Relaxed structures from a DFT study of these cases:
- an O vacancy with added F near the interface of SiO2 on the polar faces of Al0.25Ga0.75N
- an O vacancy near the interface of SiO2 on the polar faces of Al0.25Ga0.75N

They can include metastable forms and reference structures, such as a clean host or a free molecule. Learned potentials proposed many of the starting structures, and made any amorphous part.

A periodic cell (Al20FGa59H6N75O73Si33, charge +3), relaxed in r2SCAN:
267
Lattice="11.4786 0 0 -0.4415 11.4701 0 0.8757 -0.6175 24.9292" pbc="T T T"
N 2.31 8.817 0.448
N 8.507 7.16 0.478
N 4.637 11.042 0.598
N 9.414 4.138 0.7
N 3.306 5.696 0.732
N 0.171 6.426 0.713
N 5.43 7.911 0.688
N 6.254 4.88 0.755
N 7.794 10.297 0.844
N 1.896 0.394 0.875
N 10.385 1.111 0.943
N 7.236 1.883 0.877
N 1.045 3.376 0.863
N 10.766 9.541 0.855
N 4.141 2.675 0.955
Ga 10.3 7.693 1.229
Ga 4.103 9.277 1.218
Ga 3.757 0.825 1.316
Ga 11.167 4.682 1.343
Ga 8.047 5.396 1.255
Ga 1.93 7.016 1.271
Ga 7.23 8.489 1.303
Al 1.063 10.044 1.284
Ga 6.808 0.059 1.354
Ga 9.026 2.373 1.407
Ga 2.796 3.956 1.437
Al 5.029 6.16 1.386
Al 9.495 10.828 1.435
Al 0.61 1.636 1.46
Ga 5.92 3.152 1.497
N 10.284 7.707 3.221
N 4.117 9.211 3.229
N 1.111 9.969 3.211
N 6.786 0.071 3.313
N 3.736 0.84 3.296
N 0.635 1.628 3.334
N 11.182 4.679 3.301
N 8.047 5.436 3.254
N 5.017 6.204 3.289
N 1.982 7 3.266
N 7.171 8.467 3.262
N 9.454 10.779 3.32
N 8.987 2.389 3.364
N 5.92 3.19 3.416
N 2.819 3.982 3.374
Ga 1.961 0.309 3.881
Ga 10.336 1.103 3.935
Ga 4.133 2.637 3.949
Ga 9.403 4.197 3.926
Al 6.329 4.962 3.925
Al 3.273 5.737 3.914
Ga 0.177 6.473 3.877
Ga 8.527 7.21 3.896
Al 5.434 7.974 3.871
Al 2.394 8.747 3.889
Ga 10.796 9.484 3.865
Ga 7.673 10.253 3.919
Ga 4.583 11.001 3.922
Ga 7.219 1.856 3.968
Ga 1.043 3.42 3.951
N 1.943 0.332 5.836
N 6.333 4.963 5.828
N 3.239 5.75 5.825
N 5.423 8.018 5.791
N 2.409 8.732 5.825
N 10.782 9.504 5.827
N 10.326 1.1 5.88
N 7.2 1.828 5.913
N 4.123 2.639 5.895
N 1.003 3.434 5.892
N 9.45 4.203 5.887
N 0.192 6.447 5.865
N 8.533 7.237 5.863
N 7.634 10.297 5.887
N 4.605 10.998 5.895
Al 1.935 6.979 6.43
Al 6.77 0.074 6.49
Ga 3.709 0.831 6.483
Ga 0.625 1.613 6.479
Ga 8.986 2.387 6.461
Ga 5.906 3.177 6.491
Ga 2.794 3.953 6.453
Al 11.194 4.694 6.455
Ga 8.083 5.455 6.517
Ga 5.018 6.241 6.507
Ga 10.312 7.736 6.467
Ga 7.179 8.495 6.503
Al 4.147 9.246 6.463
Ga 1.065 10.022 6.468
Ga 9.438 10.767 6.459
N 1.93 6.958 8.346
N 6.769 0.097 8.393
N 3.677 0.88 8.443
N 0.653 1.571 8.432
N 8.984 2.374 8.39
N 2.815 3.915 8.398
N 11.191 4.667 8.355
N 10.283 7.771 8.434
N 4.183 9.223 8.382
N 1.07 10.09 8.443
N 9.447 10.76 8.407
N 5.872 3.217 8.452
N 8.04 5.44 8.479
N 5.064 6.24 8.511
N 7.139 8.474 8.481
Al 4.124 2.664 8.94
Ga 2.388 8.759 8.942
Ga 10.318 1.093 8.997
Ga 7.21 1.898 9.034
Ga 1.044 3.381 9.028
Ga 9.42 4.159 9.015
Ga 3.28 5.682 9.035
Ga 0.131 6.46 8.952
Ga 7.667 10.275 9.022
Ga 4.563 11.035 9.039
Al 1.968 0.364 9.071
Al 6.318 4.942 9.139
Ga 8.519 7.233 9.109
Ga 10.793 9.538 9.102
Al 5.423 8 9.169
N 4.074 2.735 10.784
N 10.299 1.114 10.903
N 9.437 4.097 10.928
N 0.144 6.498 10.901
N 2.363 8.688 10.88
N 7.7 10.285 10.939
N 1.995 0.398 11.021
N 7.252 1.914 10.988
N 0.987 3.307 10.984
N 3.198 5.718 11.029
N 4.533 11.024 11.021
N 6.311 4.924 11.106
N 8.527 7.243 11.068
N 10.835 9.587 11.128
Al 1.881 6.962 11.223
N 5.344 8.073 11.169
Ga 6.783 0.108 11.53
Ga 11.194 4.662 11.517
Ga 3.808 1.003 11.559
Al 0.554 1.534 11.589
Al 9.012 2.366 11.585
Ga 5.813 3.076 11.595
Ga 2.75 3.898 11.622
Ga 1.204 10.067 11.635
Ga 9.422 10.836 11.607
Ga 8.138 5.398 11.661
Ga 10.318 7.749 11.726
Ga 7.201 8.548 11.721
Al 3.947 9.345 11.678
Ga 4.969 6.213 11.827
O 5.001 1.922 13.006
O 2.665 9.82 13.106
O 11.717 0.971 13.212
H 2.719 3.783 13.167
O 6.951 -0.042 13.296
O 9.33 2.17 13.274
O 11.397 5.062 13.269
H 10.437 7.846 13.278
O 8.711 5.152 13.358
O 7.532 8.939 13.479
O 4.942 5.969 13.639
O 9.088 11.06 13.738
Si 10.3 1.105 13.993
Si 7.496 10.437 14.073
Si 10.095 5.2 14.195
O 3.225 7.685 14.472
Si 5.117 2.267 14.62
O 6.294 3.418 14.665
Si 3.012 9.275 14.66
Si 4.061 6.355 14.943
O 4.434 9.986 14.884
O 3.625 2.734 15.065
O 10.075 6.581 15.072
O 2.905 5.235 15.243
O 10.184 4.048 15.31
O 5.508 1.013 15.541
O 10.597 1.465 15.534
O 6.909 10.537 15.583
O 7.715 5.651 15.752
O 1.937 9.526 15.824
O 1.091 3.232 15.879
Si 2.634 3.751 15.865
Si 7.061 4.13 15.934
Si 5.339 10.921 15.855
Si 10.986 2.933 16.147
Si 8.906 6.712 16.194
O 4.939 6.666 16.31
O 8.653 8.312 16.425
O 8.091 3.089 16.591
O 10.976 9.627 16.606
O 5.861 4.374 16.991
Si 1.013 9.369 17.165
Si 9.535 9.366 17.314
O 4.84 10.563 17.338
O 3.088 3.778 17.389
Si 5.56 5.838 17.609
O 9.453 6.244 17.643
O 8.659 10.703 17.59
O 10.362 3.004 17.655
O 1.112 7.907 17.898
Si 8.604 2.916 18.162
O 1.475 10.513 18.233
O 6.927 6.34 18.382
F 7.055 2.654 18.748
O 4.425 5.665 18.732
O 9.035 1.471 18.834
Si 3.187 4.613 18.753
O 9.944 8.884 18.813
Si 8.511 -0.06 18.94
O 1.865 5.52 18.944
Si 8.44 5.885 18.863
Si 4.942 10.998 18.896
O 6.939 -0.162 19.112
O 4.538 0.891 19.129
O 8.691 4.302 19.052
Si 1.403 7.036 19.264
Si 1.706 -0.367 19.744
O 3.444 3.442 19.821
O 4.457 9.73 19.807
O 2.127 1.184 19.917
O 2.602 7.801 20.035
Si 3.607 1.856 20.056
O 11.201 10.893 20.143
O 8.894 6.618 20.223
O 11.588 6.823 20.238
Si 10.012 9.81 20.161
O 8.668 10.683 20.256
Si 3.264 9.104 20.719
O 2.15 10.275 20.819
Si 10.214 7.119 21.027
O 10.161 8.713 21.319
O 4.301 1.861 21.518
O 5.887 -0.229 22.076
O 3.65 8.676 22.254
O 10.097 6.425 22.524
Si 5.238 1.15 22.58
O 5.362 4.143 23.244
O 1.571 7.283 23.241
O 6.147 8.619 23.165
O 11.503 4.248 23.299
O 10.199 1.888 23.412
O 6.425 1.956 23.359
O 8.811 4.095 23.383
O 2.765 4.657 23.361
O 7.41 6.223 23.4
O 1.574 0.877 23.522
O 4.706 6.561 23.524
O 8.743 8.311 23.544
Si 2.699 8.368 23.55
Ga 6.033 10.352 23.545
O 8.217 -0.576 23.579
O 10.359 10.329 23.641
O 4.168 0.568 23.723
Ga 7.057 3.76 23.731
Ga 1.208 5.548 23.674
Si 8.974 6.723 23.654
O 1.979 9.837 23.692
Si 10.229 3.438 23.805
Si 6.163 7.213 23.838
Ga 11.305 0.572 23.869
Si 4.209 5.044 23.864
Si 2.728 -0.087 24.041
Si 8.879 9.833 23.996
H 8.095 1.233 24.78
H 1.949 2.75 24.766
H 11.589 9.019 24.762
H 5.101 2.104 24.871

A periodic cell (Al20FGa59H6N75O73Si33, net moment 1 μB), relaxed in r2SCAN:
267
Lattice="11.4786 0 0 -0.4415 11.4701 0 0.8757 -0.6175 24.9292" pbc="T T T"
N 2.284 8.843 0.441
N 8.492 7.179 0.477
N 4.613 11.073 0.584
N 9.399 4.158 0.687
N 6.236 4.895 0.748
N 3.284 5.716 0.745
N 0.152 6.446 0.72
N 5.418 7.934 0.698
N 1.886 0.417 0.827
N 1.03 3.395 0.847
N 10.758 9.574 0.838
N 7.777 10.328 0.832
N 10.369 1.135 0.924
N 7.221 1.905 0.863
N 4.129 2.694 0.948
Ga 10.289 7.719 1.231
Ga 4.088 9.305 1.211
Ga 6.787 0.087 1.349
Ga 3.739 0.851 1.318
Ga 11.149 4.698 1.346
Ga 8.026 5.41 1.251
Ga 1.911 7.033 1.277
Ga 7.218 8.517 1.304
Al 1.052 10.074 1.288
Al 0.594 1.653 1.442
Ga 9.009 2.394 1.405
Ga 2.782 3.97 1.437
Al 5.015 6.173 1.384
Al 9.479 10.858 1.429
Ga 5.905 3.171 1.497
N 8.034 5.454 3.244
N 10.273 7.728 3.213
N 4.104 9.231 3.22
N 1.102 9.992 3.2
N 6.773 0.091 3.3
N 3.723 0.858 3.287
N 0.629 1.645 3.311
N 8.973 2.408 3.35
N 11.169 4.691 3.291
N 5.006 6.221 3.285
N 1.971 7.02 3.264
N 7.16 8.488 3.256
N 9.443 10.799 3.305
N 5.908 3.208 3.411
N 2.807 3.999 3.368
Ga 1.948 0.335 3.884
Ga 10.326 1.128 3.927
Ga 9.39 4.213 3.928
Al 6.319 4.979 3.924
Al 3.261 5.752 3.914
Ga 0.161 6.486 3.877
Ga 8.514 7.226 3.894
Al 5.424 7.992 3.866
Al 2.382 8.766 3.886
Ga 10.781 9.507 3.864
Ga 7.661 10.277 3.916
Ga 4.572 11.024 3.919
Ga 7.209 1.877 3.969
Ga 4.123 2.658 3.951
Ga 1.03 3.435 3.951
N 1.939 0.345 5.829
N 6.326 4.976 5.822
N 3.234 5.76 5.818
N 5.416 8.03 5.781
N 2.406 8.744 5.815
N 10.779 9.516 5.814
N 10.322 1.118 5.864
N 7.193 1.843 5.906
N 4.117 2.654 5.89
N 0.997 3.447 5.883
N 9.443 4.218 5.878
N 0.188 6.455 5.853
N 8.526 7.248 5.85
N 7.625 10.313 5.875
N 4.6 11.012 5.887
Al 1.929 6.987 6.427
Ga 9.434 10.786 6.447
Al 6.768 0.092 6.486
Ga 3.703 0.846 6.484
Ga 0.618 1.627 6.48
Ga 8.983 2.4 6.462
Ga 5.899 3.19 6.498
Ga 2.784 3.962 6.465
Al 11.185 4.701 6.458
Ga 8.08 5.465 6.523
Ga 5.013 6.25 6.509
Ga 10.307 7.745 6.462
Ga 7.178 8.508 6.499
Al 4.144 9.258 6.456
Ga 1.06 10.036 6.462
N 11.189 4.672 8.344
N 1.935 6.963 8.33
N 6.767 0.112 8.383
N 3.678 0.892 8.438
N 0.656 1.582 8.424
N 8.981 2.385 8.384
N 2.818 3.92 8.403
N 10.284 7.77 8.411
N 4.185 9.232 8.373
N 1.074 10.099 8.432
N 9.446 10.772 8.384
N 5.868 3.228 8.455
N 8.037 5.442 8.477
N 5.065 6.246 8.508
N 7.141 8.479 8.466
Ga 2.388 8.759 8.925
Ga 10.316 1.105 8.983
Ga 7.21 1.912 9.036
Al 4.122 2.676 8.964
Ga 1.038 3.398 9.046
Ga 9.422 4.168 9.025
Ga 3.279 5.687 9.046
Ga 0.126 6.465 8.956
Ga 7.665 10.283 8.998
Ga 4.565 11.048 9.031
Al 1.967 0.378 9.054
Ga 8.522 7.236 9.11
Ga 10.779 9.538 9.071
Al 6.322 4.949 9.151
Al 5.429 8.006 9.158
N 4.092 2.721 10.805
N 10.311 1.122 10.89
N 9.44 4.104 10.935
N 0.165 6.488 10.883
N 2.37 8.689 10.869
N 7.705 10.286 10.913
N 2.002 0.397 11.009
N 7.255 1.916 10.995
N 1.002 3.318 10.991
N 3.208 5.722 11.034
N 4.545 11.027 11.008
N 6.315 4.923 11.12
N 8.549 7.23 11.054
N 10.828 9.575 11.071
Al 1.884 6.955 11.214
N 5.355 8.071 11.155
Ga 6.802 0.103 11.514
Ga 11.201 4.672 11.537
Ga 1.176 10.057 11.527
Ga 9.441 10.833 11.543
Ga 3.821 0.995 11.563
Al 0.562 1.553 11.57
Al 9.026 2.373 11.566
Ga 5.816 3.069 11.614
Ga 2.755 3.891 11.677
Ga 8.164 5.397 11.678
Ga 7.233 8.532 11.677
Al 3.967 9.343 11.665
Ga 4.976 6.208 11.828
Ga 10.339 7.738 11.753
O 5.001 1.901 13.076
O 2.813 9.772 13.111
O 11.743 1.015 13.203
H 2.805 3.779 13.198
O 6.961 -0.09 13.284
O 9.313 2.147 13.26
O 11.361 5.114 13.285
H 10.551 7.855 13.266
O 8.668 5.187 13.399
O 7.589 8.902 13.437
O 4.943 5.996 13.657
O 9.132 11.045 13.677
Si 10.314 1.103 13.958
Si 7.56 10.403 14.003
Si 10.057 5.202 14.217
O 3.161 7.621 14.569
Si 5.144 2.171 14.703
Si 3.076 9.229 14.659
O 6.295 3.35 14.781
Si 4.063 6.317 14.975
O 4.528 9.842 14.975
O 10.045 6.539 15.172
O 3.684 2.617 15.252
O 10.151 3.999 15.287
O 2.982 5.143 15.314
O 10.585 1.434 15.513
O 7.045 10.482 15.538
O 5.559 0.879 15.595
O 1.112 3.181 15.808
O 1.95 9.589 15.757
Si 2.659 3.674 15.933
O 7.66 5.648 15.855
Si 5.481 10.794 15.873
Si 7.013 4.131 16.03
Si 11.011 2.914 16.085
O 4.929 6.654 16.348
Si 8.892 6.689 16.278
O 8.691 8.307 16.536
O 10.975 9.744 16.559
O 8.041 3.096 16.714
O 5.798 4.339 17.084
Si 1.018 9.483 17.09
Si 9.558 9.451 17.314
O 5.18 10.315 17.383
O 2.92 3.735 17.511
O 10.485 2.973 17.636
O 8.715 10.812 17.594
Si 5.461 5.81 17.666
O 9.361 6.168 17.74
O 1.058 8.044 17.867
Si 8.905 2.98 18.082
O 1.554 10.622 18.125
O 6.804 6.306 18.481
O 4.266 5.675 18.74
O 8.527 1.602 18.825
F 4.639 2.252 18.839
Si 2.964 4.698 18.792
O 1.647 5.624 18.757
O 10.021 9.019 18.814
Si 8.31 5.803 18.921
Si 8.583 0.008 18.972
Si 5.234 10.395 18.991
O 8.459 4.189 19.087
Si 1.24 7.112 19.198
O 4.55 0.031 19.429
O 6.713 10.859 19.366
Si 2.015 -0.36 19.681
O 4.742 9.052 19.776
O 2.322 1.219 19.861
Si 3.611 2.208 20.057
O 3.014 3.725 20.08
O 2.446 7.735 20.067
O 9.535 -0.402 20.215
O 11.431 6.9 20.168
Si 10.207 9.911 20.173
O 8.773 6.573 20.262
O 11.609 10.688 20.285
O 2.601 10.283 20.636
Si 3.399 8.867 20.694
Si 10.085 7.17 21.012
O 10.013 8.768 21.289
O 4.476 2.016 21.398
O 5.742 -0.27 22.078
O 3.649 8.489 22.245
Si 5.265 1.196 22.527
O 10.049 6.469 22.505
O 6.122 8.646 23.187
O 6.496 1.916 23.319
O 5.314 4.118 23.286
O 11.46 4.307 23.284
O 1.481 7.352 23.286
O 10.197 1.926 23.378
O 8.774 4.116 23.389
O 2.738 4.725 23.364
O 7.387 6.254 23.397
O 8.199 -0.563 23.544
O 1.532 0.882 23.479
Ga 6.006 10.396 23.523
O 4.704 6.57 23.559
O 8.723 8.33 23.559
Si 2.679 8.374 23.552
O 2.089 9.901 23.574
O 10.336 10.349 23.611
O 4.101 0.771 23.66
Ga 7.016 3.698 23.723
Ga 1.175 5.591 23.69
Si 8.945 6.741 23.662
Si 10.204 3.47 23.798
Ga 11.273 0.595 23.871
Si 4.195 5.058 23.875
Si 6.148 7.237 23.851
Si 2.738 -0.021 23.99
Si 8.859 9.858 23.985
H 11.575 9.041 24.745
H 8.058 1.26 24.765
H 1.94 2.777 24.751
H 5.07 2.115 24.861

A periodic cell (Al20FGa59H6N75O73Si33, net moment 1 μB), relaxed in r2SCAN:
267
Lattice="11.4786 0 0 -0.4415 11.4701 0 0.8757 -0.6175 24.9292" pbc="T T T"
N 2.311 8.837 0.441
N 8.53 7.212 0.499
N 4.634 11.072 0.57
N 9.44 4.164 0.707
N 0.18 6.439 0.719
N 5.426 7.953 0.697
N 7.238 1.932 0.824
N 3.284 5.763 0.834
N 10.772 9.579 0.838
N 7.793 10.351 0.83
N 1.894 0.415 0.852
N 10.39 1.143 0.923
N 4.156 2.717 0.91
N 1.068 3.395 0.864
N 6.302 5.017 1.086
Ga 10.324 7.728 1.231
Ga 4.101 9.321 1.212
Ga 6.798 0.109 1.326
Ga 3.761 0.868 1.278
Ga 8.135 5.458 1.284
Ga 1.911 7.058 1.309
Ga 7.231 8.539 1.31
Al 1.071 10.072 1.28
Ga 9.027 2.401 1.406
Ga 5.924 3.189 1.44
Ga 11.19 4.696 1.363
Al 9.498 10.867 1.431
Al 0.613 1.658 1.456
Ga 2.813 3.982 1.464
Al 4.983 6.27 1.465
N 10.295 7.739 3.214
N 4.119 9.247 3.223
N 1.12 9.999 3.197
N 6.789 0.111 3.282
N 3.743 0.877 3.263
N 0.644 1.655 3.319
N 8.991 2.418 3.347
N 11.194 4.7 3.304
N 8.074 5.474 3.274
N 5.009 6.261 3.345
N 1.976 7.037 3.291
N 7.174 8.506 3.261
N 9.461 10.809 3.304
N 5.927 3.225 3.38
N 2.828 4.009 3.387
Ga 1.971 0.344 3.873
Ga 10.342 1.135 3.93
Ga 4.148 2.667 3.944
Ga 9.418 4.217 3.94
Al 6.338 4.996 3.918
Al 3.265 5.768 3.938
Ga 0.173 6.498 3.895
Ga 8.537 7.254 3.907
Al 5.441 8.027 3.895
Al 2.397 8.782 3.897
Ga 10.801 9.519 3.865
Ga 7.676 10.299 3.912
Ga 4.588 11.045 3.907
Ga 7.222 1.894 3.957
Ga 1.05 3.441 3.961
N 1.958 0.355 5.819
N 6.344 4.986 5.816
N 3.244 5.771 5.833
N 5.433 8.05 5.798
N 2.422 8.757 5.821
N 10.794 9.527 5.812
N 10.337 1.125 5.864
N 7.207 1.854 5.895
N 4.136 2.663 5.884
N 1.012 3.455 5.889
N 9.461 4.225 5.883
N 0.199 6.464 5.865
N 8.542 7.266 5.858
N 7.64 10.328 5.87
N 4.616 11.025 5.877
Al 1.941 6.999 6.434
Ga 9.449 10.794 6.45
Al 6.781 0.104 6.481
Ga 3.718 0.855 6.479
Ga 0.635 1.632 6.478
Ga 8.997 2.408 6.459
Ga 5.917 3.201 6.491
Ga 2.8 3.969 6.463
Al 11.202 4.709 6.465
Ga 8.098 5.477 6.519
Ga 5.029 6.262 6.506
Ga 10.322 7.76 6.471
Ga 7.195 8.526 6.507
Al 4.157 9.276 6.461
Ga 1.073 10.049 6.461
N 11.202 4.677 8.348
N 1.945 6.971 8.333
N 6.778 0.117 8.378
N 3.691 0.896 8.433
N 0.67 1.584 8.42
N 8.994 2.392 8.377
N 5.884 3.236 8.444
N 2.829 3.926 8.397
N 10.297 7.782 8.416
N 4.195 9.244 8.372
N 1.085 10.106 8.426
N 9.458 10.775 8.386
N 8.054 5.453 8.471
N 5.079 6.255 8.501
N 7.153 8.491 8.469
Al 4.135 2.684 8.945
Ga 2.397 8.77 8.924
Ga 10.328 1.109 8.976
Ga 7.225 1.917 9.026
Ga 1.05 3.398 9.043
Ga 9.434 4.172 9.023
Ga 3.291 5.694 9.036
Ga 0.136 6.473 8.955
Ga 7.677 10.293 9.004
Ga 4.578 11.054 9.033
Al 1.979 0.378 9.057
Al 6.339 4.959 9.135
Ga 8.535 7.248 9.109
Ga 10.798 9.547 9.085
Al 5.439 8.017 9.153
N 4.104 2.733 10.779
N 10.319 1.121 10.878
N 9.451 4.104 10.933
N 0.171 6.493 10.879
N 2.378 8.691 10.855
N 7.711 10.293 10.92
N 2.014 0.394 11.005
N 7.271 1.917 10.977
N 1.009 3.311 10.987
N 3.219 5.725 11.022
N 8.556 7.244 11.048
N 4.548 11.026 11.019
N 6.335 4.933 11.094
N 5.358 8.079 11.146
N 10.847 9.581 11.084
Al 1.894 6.959 11.195
Ga 6.81 0.113 11.523
Ga 3.827 1.01 11.527
Ga 11.215 4.674 11.529
Ga 9.451 10.832 11.541
Al 0.569 1.54 11.563
Al 9.038 2.368 11.558
Ga 5.836 3.084 11.577
Ga 1.199 10.056 11.589
Ga 2.766 3.894 11.655
Ga 8.178 5.408 11.664
Ga 7.234 8.538 11.679
Al 3.96 9.338 11.657
Ga 4.993 6.212 11.8
Ga 10.348 7.743 11.755
O 5.069 1.939 13.019
O 2.669 9.745 13.105
O 11.727 0.936 13.174
O 9.32 2.112 13.248
H 2.814 3.776 13.172
O 6.959 -0.075 13.292
O 11.399 5.13 13.271
H 10.546 7.854 13.27
O 8.704 5.244 13.379
O 7.538 8.896 13.449
O 5.01 5.995 13.621
O 9.102 11.014 13.724
Si 10.308 1.059 13.952
Si 7.516 10.39 14.033
Si 10.09 5.214 14.196
Si 5.204 2.232 14.633
O 3.285 7.659 14.569
Si 3.005 9.24 14.666
O 6.389 3.364 14.751
Si 4.15 6.324 14.946
O 4.401 9.999 14.887
O 3.732 2.683 15.128
O 10.154 3.961 15.211
O 3 5.201 15.224
O 10.099 6.515 15.195
O 10.633 1.418 15.49
O 5.599 0.973 15.554
O 1.153 3.204 15.645
O 6.932 10.448 15.551
Si 2.685 3.718 15.796
O 1.879 9.478 15.802
Si 5.381 10.873 15.834
O 7.754 5.533 15.886
Si 11.073 2.917 15.997
Si 7.12 4.022 16.056
O 5.044 6.552 16.319
Si 8.937 6.619 16.299
O 8.604 8.216 16.511
O 10.898 9.586 16.621
O 8.131 2.95 16.724
O 5.907 4.224 17.118
Si 0.944 9.309 17.136
Si 9.451 9.335 17.338
O 4.896 10.499 17.319
O 2.951 3.746 17.367
O 10.633 3.011 17.562
O 8.596 10.69 17.619
Si 5.578 5.72 17.65
O 9.446 6.147 17.76
O 1.043 7.847 17.876
Si 9.075 2.913 18.058
O 1.416 10.439 18.216
O 6.904 6.225 18.479
Si 3.114 4.569 18.726
O 4.36 5.604 18.697
O 9.861 8.856 18.836
Si 8.456 -0.009 18.946
O 8.889 1.532 18.858
Si 8.405 5.718 18.938
Si 4.916 10.958 18.867
O 4.452 0.831 19.041
O 8.606 4.113 19.038
O 1.806 5.487 18.978
O 6.877 -0.099 19.154
Si 1.352 7.012 19.26
Si 1.659 -0.434 19.722
O 4.429 9.668 19.741
O 2.033 1.134 19.836
O 3.379 3.38 19.777
Si 3.52 1.788 19.982
O 2.559 7.793 19.995
Si 9.931 9.785 20.172
O 11.173 10.807 20.168
O 8.883 6.448 20.293
O 11.553 6.836 20.262
O 8.633 10.727 20.257
Si 3.255 9.073 20.695
O 2.154 10.262 20.793
Si 10.166 7.075 21.05
F 6.863 4.212 21.185
O 10.03 8.67 21.317
O 4.189 1.739 21.444
O 5.664 -0.453 22.027
O 3.63 8.599 22.215
Si 5.18 1.009 22.454
O 10.094 6.426 22.569
Ga 7.029 3.576 22.809
O 6.455 1.825 22.988
O 6.14 8.587 23.163
O 11.469 4.284 23.301
O 1.589 7.246 23.252
O 10.226 1.916 23.378
O 2.856 4.596 23.436
O 7.449 6.244 23.435
O 8.181 -0.573 23.534
O 1.577 0.87 23.48
O 8.695 3.992 23.54
O 4.749 6.491 23.511
Si 2.702 8.354 23.537
Ga 6.007 10.327 23.497
O 8.754 8.347 23.568
O 10.338 10.37 23.594
O 4.161 0.616 23.726
Ga 1.269 5.5 23.701
Si 8.981 6.768 23.69
O 2.01 9.84 23.655
Si 10.198 3.454 23.822
O 5.556 4.063 23.817
Si 6.179 7.188 23.845
Ga 11.312 0.599 23.87
Si 2.735 -0.076 24.02
Si 4.293 5.003 23.988
Si 8.868 9.878 23.983
H 8.104 1.296 24.726
H 11.59 9.051 24.746
H 5.085 2.205 24.826
H 1.989 2.776 24.769
